compound	space group	system	functional	density of states within about 0.2 eV of the Fermi level [states/eV per atom]	spin polarisation near the Fermi level [%]	largest spin moment on one atom [μB]
CeGa2	P6/mmm	(11-20) surface, 8.4 Å slab	GGA-PBEsol	2.987	64.34	0.791